Relaxed structures from a DFT study of the ligand transfer F* + SiCl4 → Cl* + SiFCl3, which hands Cl to the added Ga atom (originally bonded to 6 F) on GaF3(01-12) with one added GaF3 unit

They can include metastable forms and reference structures, such as a clean host or a free molecule. Learned potentials proposed many of the starting structures, and made any amorphous part.

A slab (Cl4F147Ga49Si), relaxed in r2SCAN+rVV10 with the first 56 atoms held:
201
Lattice="14.2072 0 0 0.9766 14.1736 0 0 0 30" pbc="T T F"
F 6.819 0.623 6
F 13.922 0.623 6
F 3.511 4.167 6.001
F 10.614 4.166 6
F 7.306 7.71 6
F 14.411 7.71 6
F 3.999 11.253 6
F 11.103 11.253 6
F 2.131 0.551 7.268
F 9.235 0.551 7.268
F 4.355 1.89 7.332
F 11.459 1.89 7.331
F 5.927 4.095 7.269
F 13.031 4.095 7.268
F 1.047 5.433 7.332
F 8.151 5.433 7.331
F 2.62 7.638 7.269
F 9.723 7.638 7.268
F 4.843 8.977 7.332
F 11.947 8.977 7.331
F 6.415 11.182 7.269
F 13.519 11.181 7.269
F 1.536 12.52 7.332
F 8.639 12.52 7.331
Ga 0.254 0.226 7.605
Ga 7.357 0.226 7.605
Ga 4.05 3.77 7.606
Ga 11.153 3.77 7.605
Ga 0.742 7.313 7.606
Ga 7.846 7.313 7.605
Ga 4.538 10.857 7.606
Ga 11.642 10.857 7.605
Ga 3.792 0.278 8.02
Ga 10.896 0.278 8.02
Ga 0.484 3.821 8.02
Ga 7.588 3.821 8.02
Ga 4.28 7.365 8.02
Ga 11.384 7.365 8.02
Ga 0.973 10.908 8.02
Ga 8.076 10.908 8.02
F 7.137 2.047 8.249
F 14.241 2.047 8.249
F 2.252 3.317 8.225
F 9.355 3.317 8.225
F 3.829 5.591 8.25
F 10.933 5.591 8.249
F 6.048 6.86 8.226
F 13.151 6.86 8.225
F 7.626 9.134 8.249
F 14.729 9.134 8.25
F 2.74 10.403 8.226
F 9.844 10.403 8.225
F 4.318 12.678 8.249
F 11.421 12.678 8.249
F 6.536 13.947 8.225
F 13.639 13.947 8.225
F 4.578 3.446 9.463
F 11.647 3.464 9.495
F 1.254 6.992 9.476
F 8.352 6.996 9.469
F 5.069 10.532 9.46
F 12.145 10.558 9.493
F 1.748 14.073 9.467
F 8.852 14.082 9.465
F 3.41 0.88 9.709
F 10.526 0.864 9.715
F 7.23 4.43 9.711
F 14.326 4.404 9.714
F 3.933 7.97 9.712
F 10.991 7.982 9.688
F 7.713 11.516 9.71
F 14.787 11.524 9.696
F 5.759 0.889 10.849
F 2.954 11.516 10.815
F 12.875 0.877 10.878
F 1.023 2.216 10.896
F 8.116 2.249 10.874
F 2.468 4.412 10.854
F 9.575 4.445 10.927
F 4.842 5.783 10.88
F 11.906 5.768 10.879
F 6.264 7.996 10.906
F 13.372 7.958 10.902
F 1.515 9.314 10.863
F 8.594 9.339 10.877
F 10.06 11.538 10.915
F 5.296 12.874 10.871
F 12.405 12.863 10.913
Ga 0.465 0.45 11.225
Ga 7.565 0.475 11.216
Ga 4.272 4.012 11.214
Ga 8.061 7.559 11.228
Ga 4.75 11.096 11.209
Ga 11.377 4.002 11.29
Ga 0.979 7.527 11.251
Ga 11.862 11.095 11.284
Ga 11.603 7.557 11.418
Ga 1.209 11.089 11.427
Ga 4.021 0.473 11.474
Ga 11.12 0.465 11.488
Ga 0.727 3.994 11.483
Ga 7.822 4.024 11.481
Ga 4.523 7.557 11.49
Ga 8.308 11.116 11.483
F 2.216 0.036 11.828
F 9.305 0.051 11.829
F 3.737 2.299 11.842
F 10.82 2.285 11.846
F 6.016 3.588 11.821
F 13.136 3.554 11.827
F 0.427 5.807 11.844
F 7.508 5.853 11.847
F 2.745 7.08 11.794
F 9.793 7.131 11.799
F 4.212 9.391 11.841
F 11.295 9.374 11.804
F 13.633 10.648 11.827
F 6.494 10.688 11.824
F 0.925 12.915 11.84
F 7.994 12.944 11.837
F 0.095 1.032 13.032
F 7.164 1.122 12.979
F 3.898 4.645 12.983
F 0.762 8.094 13.014
F 7.788 8.201 13.029
F 4.372 11.743 12.979
F 11.086 4.567 13.102
F 11.574 11.668 13.08
F 4.545 0.13 13.24
F 11.661 0.136 13.236
F 1.28 3.619 13.234
F 8.352 3.678 13.238
F 11.958 7.166 13.176
F 1.832 10.847 13.169
F 8.831 10.78 13.237
F 5.032 7.244 13.266
F 12.288 9.457 14.314
F 2.429 0.973 14.432
F 9.528 1.079 14.401
F 6.262 4.588 14.404
F 1.714 5.924 14.421
F 8.666 6.016 14.448
F 6.736 11.683 14.422
F 13.915 11.826 14.41
F 4.856 2.436 14.484
F 11.918 2.398 14.489
F 13.416 4.483 14.47
F 5.33 9.539 14.505
F 9.098 13.109 14.48
F 2.963 8.204 14.559
Ga 0.627 0.733 14.748
Ga 7.739 0.731 14.67
Ga 4.473 4.243 14.671
Ga 8.268 7.794 14.744
Ga 4.943 11.328 14.666
Ga 1.215 7.674 14.826
Ga 12.109 11.285 14.847
Ga 11.62 4.198 14.869
F 13.694 7.027 14.928
F 1.986 13.074 14.904
Ga 11.959 7.724 14.994
F 10.093 8.111 15.009
F 14.768 9.528 14.962
Ga 1.417 11.267 14.976
Ga 4.247 0.676 15.085
Ga 11.305 0.673 15.077
Ga 1.025 4.239 15.068
Ga 8.053 4.25 15.064
Ga 4.763 7.769 15.134
Ga 8.538 11.343 15.088
F 3.252 10.866 15.328
F 6.1 0.269 15.387
F 13.185 0.306 15.447
F 7.583 2.4 15.446
F 2.859 3.737 15.381
F 9.875 3.822 15.399
F 11.402 5.975 15.436
F 6.62 7.316 15.391
F 8.03 9.491 15.417
F 10.351 10.878 15.366
F 4.774 12.984 15.444
F 11.817 13.042 15.381
F 0.546 2.397 15.514
F 4.316 5.912 15.452
F 12.806 10.797 16.521
F 3.841 1.214 16.689
F 10.884 1.175 16.698
F 7.649 4.846 16.655
F 0.749 4.895 16.662
F 1.076 8.038 16.695
F 12.511 8.322 16.674
F 8.134 11.89 16.693
F 4.489 8.333 16.757
F 1.101 10.981 16.785
Ga 14.058 9.473 17.097
Cl 12.281 3.818 17.286
Cl 10.164 6.203 18.281
Cl 9.347 3.008 18.701
Si 10.823 4.349 18.7
F 13.982 9.466 18.814
Cl 11.836 4.341 20.433

A slab (Cl4F147Ga49Si), relaxed in r2SCAN+rVV10 with the first 56 atoms held:
201
Lattice="14.2072 0 0 0.9766 14.1736 0 0 0 30" pbc="T T F"
F 6.819 0.623 6
F 13.922 0.623 6
F 3.511 4.167 6.001
F 10.614 4.166 6
F 7.306 7.71 6
F 14.411 7.71 6
F 3.999 11.253 6
F 11.103 11.253 6
F 2.131 0.551 7.268
F 9.235 0.551 7.268
F 4.355 1.89 7.332
F 11.459 1.89 7.331
F 5.927 4.095 7.269
F 13.031 4.095 7.268
F 1.047 5.433 7.332
F 8.151 5.433 7.331
F 2.62 7.638 7.269
F 9.723 7.638 7.268
F 4.843 8.977 7.332
F 11.947 8.977 7.331
F 6.415 11.182 7.269
F 13.519 11.181 7.269
F 1.536 12.52 7.332
F 8.639 12.52 7.331
Ga 0.254 0.226 7.605
Ga 7.357 0.226 7.605
Ga 4.05 3.77 7.606
Ga 11.153 3.77 7.605
Ga 0.742 7.313 7.606
Ga 7.846 7.313 7.605
Ga 4.538 10.857 7.606
Ga 11.642 10.857 7.605
Ga 3.792 0.278 8.02
Ga 10.896 0.278 8.02
Ga 0.484 3.821 8.02
Ga 7.588 3.821 8.02
Ga 4.28 7.365 8.02
Ga 11.384 7.365 8.02
Ga 0.973 10.908 8.02
Ga 8.076 10.908 8.02
F 7.137 2.047 8.249
F 14.241 2.047 8.249
F 2.252 3.317 8.225
F 9.355 3.317 8.225
F 3.829 5.591 8.25
F 10.933 5.591 8.249
F 6.048 6.86 8.226
F 13.151 6.86 8.225
F 7.626 9.134 8.249
F 14.729 9.134 8.25
F 2.74 10.403 8.226
F 9.844 10.403 8.225
F 4.318 12.678 8.249
F 11.421 12.678 8.249
F 6.536 13.947 8.225
F 13.639 13.947 8.225
F 4.578 3.446 9.462
F 11.647 3.466 9.497
F 1.252 6.993 9.478
F 8.352 6.997 9.468
F 5.069 10.532 9.46
F 12.144 10.557 9.493
F 1.749 14.073 9.467
F 8.852 14.082 9.465
F 3.41 0.88 9.708
F 10.524 0.867 9.713
F 7.231 4.431 9.71
F 14.325 4.404 9.714
F 3.932 7.971 9.712
F 10.997 7.979 9.692
F 7.713 11.517 9.71
F 14.787 11.524 9.696
F 5.76 0.89 10.848
F 2.954 11.516 10.815
F 12.875 0.876 10.875
F 1.024 2.216 10.896
F 8.117 2.25 10.872
F 2.468 4.412 10.854
F 9.577 4.446 10.929
F 4.843 5.784 10.879
F 11.908 5.768 10.886
F 6.264 7.998 10.905
F 13.37 7.957 10.915
F 1.514 9.314 10.864
F 8.595 9.34 10.876
F 10.061 11.537 10.915
F 5.296 12.874 10.871
F 12.404 12.862 10.909
Ga 0.465 0.45 11.225
Ga 7.565 0.476 11.216
Ga 4.273 4.012 11.213
Ga 8.06 7.56 11.227
Ga 4.75 11.096 11.209
Ga 11.378 4.001 11.293
Ga 0.98 7.527 11.254
Ga 11.862 11.093 11.284
Ga 11.601 7.554 11.427
Ga 1.209 11.089 11.427
Ga 4.022 0.473 11.474
Ga 11.12 0.464 11.481
Ga 0.727 3.994 11.482
Ga 7.823 4.025 11.479
Ga 4.523 7.558 11.488
Ga 8.308 11.116 11.482
F 2.217 0.036 11.827
F 9.306 0.051 11.827
F 3.737 2.299 11.841
F 10.821 2.284 11.846
F 6.017 3.587 11.819
F 13.137 3.554 11.829
F 0.427 5.807 11.845
F 7.506 5.853 11.844
F 2.746 7.08 11.795
F 9.791 7.129 11.796
F 4.212 9.392 11.841
F 11.295 9.372 11.808
F 13.633 10.648 11.827
F 6.494 10.688 11.824
F 0.925 12.914 11.84
F 7.995 12.945 11.835
F 0.094 1.032 13.032
F 7.164 1.124 12.978
F 3.9 4.645 12.981
F 0.768 8.097 13.017
F 7.791 8.203 13.027
F 4.372 11.744 12.978
F 11.091 4.57 13.107
F 11.577 11.665 13.081
F 4.549 0.129 13.238
F 11.666 0.126 13.227
F 1.277 3.62 13.234
F 8.355 3.675 13.234
F 11.935 7.157 13.192
F 1.832 10.847 13.17
F 8.833 10.784 13.235
F 5.032 7.246 13.265
F 12.281 9.447 14.325
F 2.433 0.969 14.422
F 9.53 1.076 14.392
F 6.268 4.588 14.397
F 1.718 5.926 14.408
F 8.677 6.017 14.428
F 6.736 11.685 14.421
F 13.914 11.825 14.41
F 4.862 2.436 14.48
F 11.918 2.393 14.465
F 13.415 4.479 14.489
F 5.331 9.541 14.506
F 9.098 13.113 14.479
F 2.965 8.205 14.568
Ga 0.631 0.736 14.747
Ga 7.739 0.735 14.67
Ga 4.48 4.243 14.667
Ga 8.272 7.792 14.742
Ga 4.943 11.329 14.665
Ga 1.217 7.672 14.83
Ga 12.109 11.28 14.848
Ga 11.619 4.188 14.875
F 13.694 7.022 14.923
F 1.983 13.077 14.905
Ga 11.957 7.709 15.012
F 10.094 8.097 15.038
F 14.766 9.528 14.968
Ga 1.417 11.268 14.977
Ga 4.249 0.677 15.082
Ga 11.309 0.672 15.056
Ga 1.034 4.242 15.068
Ga 8.062 4.256 15.057
Ga 4.767 7.768 15.133
Ga 8.538 11.345 15.085
F 3.253 10.868 15.329
F 6.102 0.274 15.389
F 13.186 0.317 15.447
F 7.589 2.407 15.444
F 2.867 3.737 15.376
F 9.88 3.809 15.391
F 4.32 5.911 15.449
F 6.625 7.312 15.383
F 8.031 9.493 15.406
F 10.351 10.882 15.365
F 4.777 12.985 15.445
F 11.824 13.046 15.382
F 0.565 2.399 15.514
F 11.412 5.957 15.49
F 12.801 10.798 16.522
F 7.655 4.879 16.637
F 3.833 1.217 16.684
F 10.878 1.199 16.673
F 0.778 4.925 16.653
F 1.077 8.038 16.697
F 12.52 8.317 16.684
F 8.14 11.893 16.692
F 4.508 8.328 16.759
F 1.1 10.989 16.784
Ga 14.059 9.476 17.097
Cl 12.392 3.785 17.287
Cl 9.293 3.081 18.507
F 13.987 9.494 18.814
Si 11.245 3.131 18.926
Cl 12.004 1.375 19.526
Cl 11.611 4.542 20.316

A slab (Cl4F147Ga49Si), relaxed in r2SCAN+rVV10 with the first 56 atoms held:
201
Lattice="14.2072 0 0 0.9766 14.1736 0 0 0 30" pbc="T T F"
F 6.819 0.623 6
F 13.922 0.623 6
F 3.511 4.167 6.001
F 10.614 4.166 6
F 7.306 7.71 6
F 14.411 7.71 6
F 3.999 11.253 6
F 11.103 11.253 6
F 2.131 0.551 7.268
F 9.235 0.551 7.268
F 4.355 1.89 7.332
F 11.459 1.89 7.331
F 5.927 4.095 7.269
F 13.031 4.095 7.268
F 1.047 5.433 7.332
F 8.151 5.433 7.331
F 2.62 7.638 7.269
F 9.723 7.638 7.268
F 4.843 8.977 7.332
F 11.947 8.977 7.331
F 6.415 11.182 7.269
F 13.519 11.181 7.269
F 1.536 12.52 7.332
F 8.639 12.52 7.331
Ga 0.254 0.226 7.605
Ga 7.357 0.226 7.605
Ga 4.05 3.77 7.606
Ga 11.153 3.77 7.605
Ga 0.742 7.313 7.606
Ga 7.846 7.313 7.605
Ga 4.538 10.857 7.606
Ga 11.642 10.857 7.605
Ga 3.792 0.278 8.02
Ga 10.896 0.278 8.02
Ga 0.484 3.821 8.02
Ga 7.588 3.821 8.02
Ga 4.28 7.365 8.02
Ga 11.384 7.365 8.02
Ga 0.973 10.908 8.02
Ga 8.076 10.908 8.02
F 7.137 2.047 8.249
F 14.241 2.047 8.249
F 2.252 3.317 8.225
F 9.355 3.317 8.225
F 3.829 5.591 8.25
F 10.933 5.591 8.249
F 6.048 6.86 8.226
F 13.151 6.86 8.225
F 7.626 9.134 8.249
F 14.729 9.134 8.25
F 2.74 10.403 8.226
F 9.844 10.403 8.225
F 4.318 12.678 8.249
F 11.421 12.678 8.249
F 6.536 13.947 8.225
F 13.639 13.947 8.225
F 4.57 3.448 9.467
F 11.671 3.44 9.462
F 1.258 6.993 9.476
F 8.334 7.015 9.497
F 5.069 10.531 9.46
F 12.147 10.561 9.493
F 1.747 14.077 9.468
F 8.854 14.077 9.463
F 3.408 0.879 9.708
F 10.526 0.869 9.714
F 7.215 4.424 9.71
F 14.323 4.403 9.716
F 3.95 7.968 9.717
F 10.996 7.995 9.685
F 7.715 11.504 9.714
F 14.788 11.526 9.695
F 5.758 0.886 10.844
F 11.916 5.774 10.825
F 2.955 11.519 10.813
F 12.873 0.885 10.876
F 1.01 2.225 10.905
F 8.116 2.243 10.869
F 2.462 4.41 10.867
F 9.563 4.43 10.863
F 4.843 5.779 10.891
F 13.38 7.967 10.891
F 1.519 9.317 10.867
F 8.598 9.326 10.918
F 10.061 11.532 10.916
F 5.295 12.873 10.87
F 12.404 12.871 10.914
F 6.278 7.994 10.965
Ga 0.463 0.453 11.225
Ga 7.563 0.47 11.212
Ga 4.27 4.01 11.222
Ga 11.368 4.011 11.216
Ga 4.75 11.094 11.209
Ga 0.983 7.532 11.251
Ga 8.074 7.55 11.292
Ga 11.864 11.097 11.283
Ga 11.615 7.558 11.41
Ga 1.211 11.093 11.427
Ga 4.021 0.471 11.473
Ga 11.12 0.474 11.489
Ga 0.717 4.001 11.49
Ga 7.82 4.015 11.476
Ga 4.526 7.555 11.499
Ga 8.307 11.109 11.486
F 2.214 0.037 11.825
F 9.306 0.059 11.83
F 3.733 2.296 11.842
F 10.824 2.307 11.83
F 6.015 3.578 11.824
F 13.11 3.586 11.83
F 0.421 5.815 11.845
F 2.744 7.078 11.793
F 9.824 7.101 11.794
F 4.207 9.391 11.843
F 11.308 9.371 11.811
F 6.491 10.689 11.828
F 13.636 10.653 11.826
F 0.921 12.918 11.839
F 7.995 12.94 11.831
F 7.521 5.831 11.866
F 0.096 1.035 13.029
F 7.165 1.12 12.97
F 3.889 4.633 12.994
F 10.999 4.648 12.995
F 0.764 8.089 13.02
F 4.37 11.744 12.978
F 7.856 8.128 13.121
F 11.583 11.688 13.073
F 4.545 0.128 13.237
F 11.661 0.171 13.24
F 8.37 3.67 13.235
F 12.026 7.132 13.155
F 8.83 10.773 13.235
F 1.835 10.853 13.17
F 1.245 3.639 13.252
F 5.011 7.234 13.275
F 12.333 9.472 14.299
F 2.433 0.975 14.423
F 9.535 1.072 14.414
F 6.256 4.571 14.4
F 6.738 11.68 14.423
F 13.928 11.84 14.405
F 9.111 13.098 14.435
F 4.839 2.434 14.498
F 11.909 2.454 14.477
F 13.368 4.501 14.469
F 1.702 5.919 14.479
F 8.672 5.974 14.527
F 5.332 9.538 14.506
F 2.962 8.208 14.559
Ga 0.634 0.732 14.742
Ga 7.74 0.705 14.657
Ga 4.463 4.242 14.687
Ga 11.559 4.256 14.692
Ga 4.945 11.324 14.662
Ga 1.219 7.683 14.834
F 10.154 8.134 14.807
Ga 12.124 11.303 14.834
F 13.703 7.027 14.945
Ga 8.311 7.765 14.897
F 1.996 13.077 14.912
Ga 11.979 7.728 14.966
F 14.778 9.535 14.966
Ga 1.425 11.273 14.979
Ga 4.247 0.669 15.086
Ga 11.313 0.705 15.091
Ga 0.992 4.233 15.099
Ga 8.048 4.211 15.071
Ga 4.76 7.769 15.137
Ga 8.546 11.342 15.071
F 3.254 10.862 15.33
F 10.368 10.893 15.334
F 6.098 0.249 15.372
F 13.186 0.312 15.426
F 7.587 2.367 15.424
F 2.837 3.752 15.402
F 9.915 3.836 15.411
F 6.592 7.301 15.381
F 8.052 9.51 15.446
F 4.773 12.977 15.442
F 11.833 13.067 15.391
F 0.536 2.39 15.506
F 4.309 5.91 15.465
F 11.438 5.946 15.484
F 12.807 10.817 16.514
F 3.829 1.197 16.691
F 10.951 1.29 16.695
F 7.58 4.685 16.683
F 0.608 4.839 16.686
F 1.068 8.05 16.706
F 12.491 8.34 16.653
F 8.168 11.947 16.665
F 4.474 8.342 16.757
F 1.1 10.989 16.788
Ga 14.05 9.487 17.091
Cl 8.873 7.112 17.427
Cl 10.097 10.105 18.317
F 13.948 9.482 18.808
Si 9.664 8.268 18.977
Cl 11.299 7.295 19.612
Cl 8.244 8.32 20.395

A slab (Cl4F147Ga49Si), relaxed in r2SCAN+rVV10 with the first 56 atoms held:
201
Lattice="14.2072 0 0 0.9766 14.1736 0 0 0 30" pbc="T T F"
F 6.819 0.623 6
F 13.922 0.623 6
F 3.511 4.167 6.001
F 10.614 4.166 6
F 7.306 7.71 6
F 14.411 7.71 6
F 3.999 11.253 6
F 11.103 11.253 6
F 2.131 0.551 7.268
F 9.235 0.551 7.268
F 4.355 1.89 7.332
F 11.459 1.89 7.331
F 5.927 4.095 7.269
F 13.031 4.095 7.268
F 1.047 5.433 7.332
F 8.151 5.433 7.331
F 2.62 7.638 7.269
F 9.723 7.638 7.268
F 4.843 8.977 7.332
F 11.947 8.977 7.331
F 6.415 11.182 7.269
F 13.519 11.181 7.269
F 1.536 12.52 7.332
F 8.639 12.52 7.331
Ga 0.254 0.226 7.605
Ga 7.357 0.226 7.605
Ga 4.05 3.77 7.606
Ga 11.153 3.77 7.605
Ga 0.742 7.313 7.606
Ga 7.846 7.313 7.605
Ga 4.538 10.857 7.606
Ga 11.642 10.857 7.605
Ga 3.792 0.278 8.02
Ga 10.896 0.278 8.02
Ga 0.484 3.821 8.02
Ga 7.588 3.821 8.02
Ga 4.28 7.365 8.02
Ga 11.384 7.365 8.02
Ga 0.973 10.908 8.02
Ga 8.076 10.908 8.02
F 7.137 2.047 8.249
F 14.241 2.047 8.249
F 2.252 3.317 8.225
F 9.355 3.317 8.225
F 3.829 5.591 8.25
F 10.933 5.591 8.249
F 6.048 6.86 8.226
F 13.151 6.86 8.225
F 7.626 9.134 8.249
F 14.729 9.134 8.25
F 2.74 10.403 8.226
F 9.844 10.403 8.225
F 4.318 12.678 8.249
F 11.421 12.678 8.249
F 6.536 13.947 8.225
F 13.639 13.947 8.225
F 4.569 3.448 9.468
F 11.671 3.439 9.462
F 1.261 6.992 9.473
F 8.333 7.014 9.498
F 5.069 10.532 9.46
F 12.148 10.562 9.493
F 1.747 14.079 9.468
F 8.853 14.077 9.463
F 3.408 0.88 9.708
F 10.525 0.87 9.714
F 7.213 4.423 9.71
F 14.323 4.4 9.716
F 3.95 7.969 9.716
F 10.993 7.994 9.684
F 7.715 11.506 9.713
F 14.79 11.524 9.696
F 5.757 0.887 10.846
F 11.914 5.774 10.822
F 2.956 11.523 10.811
F 12.872 0.891 10.878
F 1.011 2.226 10.911
F 8.113 2.243 10.869
F 2.462 4.41 10.87
F 9.561 4.429 10.862
F 4.841 5.78 10.891
F 13.379 7.968 10.879
F 1.52 9.319 10.872
F 8.597 9.325 10.918
F 10.062 11.532 10.915
F 5.296 12.874 10.871
F 12.404 12.873 10.912
F 6.276 7.993 10.965
Ga 0.462 0.454 11.226
Ga 7.562 0.469 11.212
Ga 4.269 4.01 11.223
Ga 11.367 4.012 11.213
Ga 0.98 7.531 11.246
Ga 4.75 11.095 11.209
Ga 8.074 7.549 11.293
Ga 11.866 11.098 11.284
Ga 11.616 7.558 11.409
Ga 1.213 11.096 11.429
Ga 4.02 0.471 11.474
Ga 11.119 0.475 11.488
Ga 0.716 4.002 11.493
Ga 7.819 4.014 11.476
Ga 4.524 7.556 11.498
Ga 8.308 11.108 11.483
F 2.214 0.037 11.826
F 9.305 0.06 11.83
F 3.733 2.296 11.844
F 10.821 2.308 11.829
F 6.013 3.581 11.829
F 13.109 3.587 11.832
F 0.418 5.813 11.839
F 2.742 7.079 11.79
F 9.824 7.103 11.796
F 4.207 9.393 11.843
F 11.31 9.372 11.811
F 6.491 10.689 11.826
F 13.638 10.655 11.829
F 0.915 12.922 11.833
F 7.995 12.94 11.832
F 7.521 5.829 11.866
F 0.098 1.031 13.034
F 7.161 1.12 12.972
F 3.891 4.636 12.998
F 10.996 4.65 12.991
F 0.752 8.073 13.013
F 4.376 11.746 12.98
F 12.042 7.134 13.149
F 7.844 8.124 13.12
F 11.586 11.691 13.072
F 4.544 0.129 13.239
F 11.659 0.173 13.24
F 8.361 3.661 13.237
F 8.829 10.774 13.231
F 1.849 10.885 13.168
F 1.245 3.649 13.257
F 5 7.235 13.277
F 12.339 9.477 14.301
F 2.431 0.967 14.432
F 9.532 1.078 14.411
F 6.254 4.566 14.434
F 6.739 11.676 14.426
F 13.925 11.847 14.418
F 9.109 13.102 14.439
F 4.83 2.435 14.499
F 11.915 2.455 14.472
F 13.367 4.511 14.47
F 1.689 5.934 14.499
F 8.67 5.961 14.505
F 5.326 9.537 14.511
F 2.954 8.208 14.575
Ga 0.63 0.729 14.75
Ga 7.739 0.709 14.657
Ga 4.456 4.243 14.691
Ga 11.56 4.258 14.685
F 10.149 8.135 14.749
Ga 4.943 11.323 14.665
Ga 1.201 7.706 14.838
Ga 12.125 11.306 14.836
Ga 8.308 7.748 14.894
F 14.8 9.543 14.918
F 1.987 13.075 14.944
F 13.691 7.037 14.966
Ga 11.968 7.737 14.963
Ga 1.42 11.263 14.989
Ga 4.246 0.668 15.088
Ga 11.31 0.709 15.089
Ga 0.986 4.241 15.106
Ga 8.055 4.207 15.073
Ga 4.751 7.769 15.139
Ga 8.551 11.344 15.065
F 3.255 10.867 15.343
F 10.369 10.892 15.322
F 6.099 0.252 15.374
F 13.18 0.317 15.432
F 7.586 2.369 15.434
F 2.831 3.757 15.408
F 9.923 3.826 15.405
F 6.582 7.299 15.375
F 8.058 9.506 15.439
F 4.778 12.976 15.449
F 11.83 13.07 15.392
F 0.535 2.393 15.504
F 4.301 5.912 15.471
F 11.422 5.95 15.472
F 12.793 10.81 16.523
F 3.838 1.195 16.697
F 10.943 1.297 16.691
F 7.648 4.706 16.696
F 0.596 4.835 16.697
F 1.022 8.088 16.715
F 12.445 8.341 16.666
F 8.166 11.93 16.666
F 4.483 8.342 16.766
F 1.077 10.961 16.797
Ga 13.997 9.489 17.185
Cl 8.931 7.191 17.353
F 9.909 9.913 17.816
Si 8.935 8.913 18.524
Cl 7.073 9.607 18.64
Cl 13.872 9.476 19.279
Cl 9.694 8.388 20.297
